chalcopyrite LiInTe2 (space group I-42d), gap: G0W0, wavelength: 589, thickness: 500 by r2SCAN+rVV10 with independent particles and G0W0's gap, where absorption reaches 1 per μm → photon energy at α = 1 × 10⁴ cm⁻¹ 2.81 eV
Pb2TeSe (space group R-3m), temperature: 900, bands: hse06, carriers: electrons, doping: 19 by strained cells' levels (r2SCAN, without spin-orbit coupling) → conduction-band deformation potential 2.4 eV
Co2FeSi (space group Fm-3m) by r²SCAN → modulus of rigidity 124 GPa, modulus of elasticity 315 GPa
Pt₇Ga (space group Fm3̄m, cubic) by r²SCAN → incompressibility 255 GPa
InSiPS (space group P1, triclinic) by r2SCAN+rVV10 → modulus of rigidity 23 GPa, modulus of elasticity 56 GPa
Zr5Cu4 (space group I4/mmm), (114) surface by r²SCAN → work function Φ 3.52 eV
Hf₃SnO₈ (space group Immm, orthorhombic) by HSE06 → calculated minimum direct band gap 4.48 eV
Ba₃MgTiWO₉ (space group P6₃mc, hexagonal) by r2SCAN with the gap of HSE06, with independent particles → largest principal refractive index at 450 nm 2.15
Sc₂₀Zr₇N₂₆ (space group R3m, rhombohedral), wavelength: 555, thickness: 200 by r2SCAN, for the best-conducting or the mean polarisation → ħω_p of the lowest plasmon (most conductive polarisation or polarisation average) 1.97 eV
Li₂BeSnTe₄(112) surface (space group I4̄2m, tetragonal) by r2SCAN+rVV10 (remark: may be polar) → E_surf 0.46 J/m²
RaCd₂Sb₂ (space group Pnma, orthorhombic) by HSE06+D3 → calculated E_gap 0.66 eV
Mg₅Sn₃(CN₂)₂N₆ (space group R3̄m, rhombohedral) by PBEsol → calculated minimum direct band gap 2.41 eV